Computed values

crystal  system  theory  remark  result
TiCl4 precursor or reactant on an unpassivated α-Al2O3(0001) surface  coverage 0.73 per nm², intact  RPA+rSE@PBEsol//r2SCAN+rVV10  not checked against measurements; partly dissociated, with a bond stretched by over 18%  adsorbate binding energy Eb (more negative = stronger binding) -3.74 eV
F interstitial in 1:3:6 (In:Ga:Zn) amorphous In-Ga-Zn oxide  at a site where it rests at charge -1 as a fluoride ion, with F bonded to Ga at 1.99 Å, Zn at 2.00 Å, Fermi level at the conduction band minimum, against ½F2  hybrid DFT (HSE06)  a learned potential made the glass; not checked against measurements; one site in one model  formation energy in charge state -1 -3.31 eV
an O vacancy near the interface of amorphous Al2O3 on amorphous InGaZnO4  6.6 Å into the amorphous InGaZnO4 from interface 2, total charge +2, reaction: H in the O vacancy + H on a nearby anion → the vacancy + H2  HSE06 + transition-state theory with a kT/h prefactor  one path at one site in one model; the reactants have a lower arrangement; not checked against measurements  log10(kf/s⁻¹) with zero-point energy correction at 125 °C 10.3; log10(kf/s⁻¹) with zero-point energy correction at 400 °C 11.6
amorphous In-Ga-Zn-O (In:Ga:Zn = 4:2:3)  O atom (bonded to 2 In and 1 Ga; 2.39 Å from the defect) at interstitial H (charge -1; as H on metal; nearest metals Ga at 1.8 Å, In at 1.8 Å, Zn at 2.5 Å, In at 2.8 Å and Ga at 2.8 Å)  DFT (r2SCAN)  not checked against measurements; a learned potential made the glass; usually not the lowest form at this charge; without the cell's charged background, about 0.2 eV higher per unit of positive charge; with the core hole its sign may differ  initial-state O 1s core-level binding energy shift relative to the O average in the defect-free film 0.21 eV; O 1s BE shift (initial state only, same atom, defective minus pristine) -0.19 eV
a-Si3N4 surface bearing 4.3 NH2 groups and 4.3 NH groups per nm²  (1-ethyl-1,4-cyclohexadiene)(ethylbenzene)ruthenium adsorbed on a full inhibitor layer of acetic acid (bound by AcOH + NH2* → C2H3O2* + NH3; 4.3 per nm²), 1.16 nm² cell  ωB97M-V//r2SCAN+rVV10  not checked against measurements; crowded by its periodic images; one patch of a glass that a learned potential made; the slab has a lower form  E_ads of the molecule (negative = bound) -1.13 eV
gaseous MoO2(Me-amd)  name: (N,N'-dimethylacetamidinato)dioxomolybdenum  ωB97M-V//ωB97X-D3(BJ)  not checked against measurements  vertical ionization potential 7.78 eV; AIE 7.39 eV; electron affinity (vertical) 0.73 eV; EA_adiab 1.11 eV; VDE (anion) 1.41 eV
reaction Al(Me-amd)* → Al* + Me-amd* on Ru(10-11)  Me-amd: N,N'-dimethylacetamidinate  optB88-vdW//rev-vdW-DF2  the same calculation in rev-vdW-DF2 missed its lab check  forward barrier Ea,fwd, referenced to the adsorbed reactant 0.74 eV
amorphous In2O3 (a-In2O3)  O atom (bonded to 3 In at 2.05 to 2.11 Å), defect-free, quenched sample 1  DFT (r2SCAN)  such values missed their lab check; a learned potential made the glass  C_Q(¹⁷O) 4.31 MHz; asymmetry ηQ of the quadrupole coupling tensor 0.81
CCHCHCHC* dissociation into CHCHCHC* and C* on Rh(111) with 6.0 preadsorbed O atoms per nm²  1.01 nm² cell  harmonic transition-state theory on rev-vdW-DF2  this method missed its lab check on clean surfaces' barriers  log10 k_fwd (s⁻¹) at 200 °C -6.1; log10 k_fwd (s⁻¹) at 300 °C -2.8; log10 k_fwd (s⁻¹) at 400 °C -0.6; log10 of the reverse reaction rate per site in s⁻¹ at unit coverages and 300 °C 6.0
bare amorphous HfO2  tetrakis(ethylmethylamido)hafnium adsorbed, 1.19 nm² cell, gas at 10 Pa  transition-state theory on r2SCAN+rVV10  crowded by its periodic images; one patch of a glass that a learned potential made; the adsorbed molecule has a nearly broken bond  log10 of the fractional coverage of physisorbed or chemisorbed intact molecules in equilibrium with the gas at 250 °C, not counting reactions 0.0
Si  (F_i–F_i) defect complex, in its lowest form at each charge  hybrid DFT (HSE06)  -  relaxation volume in charge state 0 14.6 Å³; lower bound over defect orientations of the formation energy change per unit tensile biaxial strain in the (001) plane, defect charge 0 -238 meV/%; biaxial strain coefficient of the defect formation energy ((001) plane, tensile positive), highest value over all orientations, charge state 0 -49 meV/%; rate of change of the formation energy with uniaxial-stress tensile strain along [110], q = 0, lowest value over orientations -226 meV/%; strain derivative of the defect formation energy for uniaxial stress along [110] (tensile strain positive), charge state 0, maximum over defect orientations 3 meV/%
SiF3–Si(SiH3)3 in aqueous solution  before any attack on the bond shown by the dash  B3LYP-D4/C-PCM  -  Si–Si distance to the leaving group 2.315 Å
pair of neutral O and Ni atoms in vacuum  lowest electronic state found, spin-unrestricted  scalar-relativistic r2SCAN  -  mean-square total spin ⟨S²⟩ at a distance of 0.125 Å 0.00; mean-square total spin ⟨S²⟩ at a distance of 0.15 Å 0.00; mean-square total spin ⟨S²⟩ at a distance of 0.2 Å 0.00; mean-square total spin ⟨S²⟩ at a distance of 0.25 Å 0.00; mean-square total spin ⟨S²⟩ at a distance of 0.3 Å 0.00; mean-square total spin ⟨S²⟩ at a distance of 0.35 Å 0.00
a-InGaZnO4 at a low density of 5.24 g/cm³  O atom (bonded to 3 In at 2.06 to 2.11 Å), defect-free, quenched sample 6  DFT (r2SCAN)  such values missed their lab check; a learned potential made the glass  C_Q(¹⁷O) 4.99 MHz; asymmetry ηQ of the quadrupole coupling tensor 0.19
amorphous In-Ga-Zn oxide (In:Ga:Zn = 2:2:1)  O atom (neighbours Zn at 1.94 Å (which has 4 O), Ga at 1.98 Å (5 O), Ga at 2.00 Å (5 O), In at 2.36 Å (6 O)), defect-free, quenched sample 4  LAK ΔSCF on r2SCAN geometries  not checked against measurements; a learned potential made the glass  O 1s core-level shift (CLS) from the mean O binding energy in the pristine film 0.34 eV
amorphous In-Ga-Zn-O (In:Ga:Zn = 2:1:1)  O atom (neighbours Ga at 1.88 Å (which has 3 O), In at 2.15 Å (6 O), In at 2.16 Å (5 O); 2.87 Å from the defect) at an O vacancy (charge +1; the missing O was bonded to 1 In and 2 Ga; nearest metals Ga at 1.8 Å, In at 2.0 Å, Ga at 2.2 Å, Zn at 3.4 Å and In at 3.6 Å)  LAK on r2SCAN geometries  not checked against measurements; a learned potential made the glass; this form is never the stable one in HSE06  ¹⁷O isotropic hyperfine coupling constant -49.9 MHz; oxygen-17 principal hyperfine parameter A of smallest magnitude -41.6 MHz; intermediate-magnitude principal value of the ¹⁷O hyperfine tensor -41.8 MHz; largest-magnitude principal value of the ¹⁷O hyperfine tensor -66.2 MHz
the aqueous equilibrium [Ru(H2O)6]³⁺ + CH4N2O ⇌ [Ru(CH4N2O)(H2O)5]³⁺ + H2O  ligand, in any protonation state: urea  ωB97M-V/SMD//B3LYP-D4 with 12 explicit outer waters  this method missed its lab check; the method's mean absolute error on like measurements is 1.8 log units  log K for binding at 25 °C 0.9; ΔG°_rxn(25 °C) -4.9 kJ mol⁻¹
BPSG (Si28B6P4O75 model, Si:B:P = 14:3:2)  reaction P-O + H2 → P-H + H-O of one molecule with one P-O bond, at one 1.56 Å bond picked as typical, with the attacked P bonded to 4 O, and the leaving O to 1 P and 1 Si at an angle of 147° to the bond, with the molecule beside it, before it reacts  r2SCAN+rVV10  the glass is a bond-switching model  net Bader charge of the phosphorus atom under attack 3.77 e; leaving O Bader charge -1.61 e; net Bader charge on the reacting molecule's attacking H 0.02 e; partial charge (Bader) on the transferred H -0.02 e
clean CoSi2(111) with the surface stacking sequence Si/Co/Si  C atom (bonded to O and 2 C, and to Si of the surface) of intact adsorbed hexafluoroacetylacetone (enol), coverage 0.91 per nm²  r2SCAN+rVV10  -  d(C–O) 1.40 Å; shortest C-C bond distance 1.49 Å; largest bond length d(C–C) 1.52 Å; d(C–Si_surf) 1.95 Å; vertical position with respect to the top non-H surface atom prior to adsorption 1.8 Å
the gas-phase abstraction Ru(EtCp)(dmpd) + H → Ru(cyclo[C(CH2CH2)CHCHCHCH])(dmpd) + H2  dmpd: 2,4-dimethylpentadienyl  ωB97X-D3(BJ)  -  ΔrS(298 K, 1 bar) 12.0 J/(mol K); ΣZPE(products) − ΣZPE(reactants) -7.8 kJ mol⁻¹
aqueous process that converts H2O + In(OH)2(OInF(OH)(H2O))(H2O) to InF(OH)2(H2O) + In(OH)3(H2O)  undissociated molecules at 1 mol/L in pure water, no explicit solvent  ωB97M-V/C-PCM//B3LYP-D4  checked against only a few measurements  reaction free energy at 25 °C 38.4 kJ mol⁻¹
ion-pair production in the gas phase (e + BF3(NH3) → NH3⁺ + BF3⁻ + e)  -  PBE0-D3(BJ)//ωB97X-D3(BJ)  not checked against measurements  thermochemical reaction threshold ΔE(0 K) 11.33 eV
N_O in amorphous In-Ga oxide (In:Ga = 2:1)  at an O site originally bonded to Ga at 1.87 Å, Ga at 1.92 Å, In at 2.24 Å  hybrid DFT (HSE06)  a learned potential made the glass; not checked against measurements, and a related check on crystals missed; a single hole may be bound too weakly; one site in one model; may include the glass's own relaxation  effective two-electron correlation energy (U_eff) -1.19 eV
substitutional N_O in the a-HfO2-based stack between TiN(111) electrodes, O excess 5.2 nm⁻²  1.3 Å from the electrode's outer plane at interface 1, at a site bonded to 1 Hf + 3 Ti, 8.6×10¹³ per cm²  hybrid DFT (HSE06)  one site in one model; includes a wider rearrangement of the stack; run without spin; not checked against measurements  formation energy at the Fermi energy of the electrode, using N2 and O2 molecules as chemical potential references 0.27 eV